{"compound": "hydroxylated rutile SnO2(110) with terminal OH groups at 4.7 per nm² and bridging OH groups at 4.7 per nm²", "system": "surface Sn atom (bonded to 5 O, and to O of the adsorbate; 1.9 Å below the adsorbate-free surface's top heavy atom) beside the adsorbed product of the step OH* + EtOH → OEt* + H2O, surface concentration Γ = 0.78 nm⁻²", "method": "PBEsol ΔSCF on r²SCAN+rVV10 geometries", "remark": "its lab check passed, but had no case like this; its calibration, in a metal, may not carry over; the product may have lower forms", "Sn 3d5/2 binding energy (referenced to the vacuum level of the adsorbate-free surface, calibrated to one measured line) [eV]": 491.78}